DFT results

At the r2SCAN+rVV10 level, the reaction N-H* + MoO2Cl2 → N-MoO2Cl* + HCl at a full inhibitor layer of CF3COOH (bound by CF3COOH + NH2* → C2O2F3* + NH3; 3.4 per nm²), less one molecule per cell, on non-crystalline Si3N4 with 4.3 surface NH2 and 4.3 surface NH per square nanometer (in-plane cell area 1.16 nm²) (remark: one patch of a glass that a learned potential made; the slab has a lower form) shows a d(Mo–N) of the reacting pair at the TS of 2.03 Å, a d(N–H) of the reacting pair at the TS of 1.52 Å, a d(Mo–Cl) of the reacting pair at the TS of 3.46 Å and a d(H–Cl) of the reacting pair at the TS of 1.41 Å.